Computed values

formula, space group, case, method, remark, net spin on the atom (in its Voronoi cell) [electrons]
diamond cubic Si, Fd-3m, "Ge on Si's site next to Zn on Si's site, charge -1, spin 1/2, about Cs symmetry, nucleus: Si with 3 Si at 2.33 to 2.36 Å and 1 Zn at 2.35 Å, 3.88 Å from the atom with the most spin, mean of 2 alike", r2SCAN on HSE06 geometries, sensitive to the k-mesh, 0.032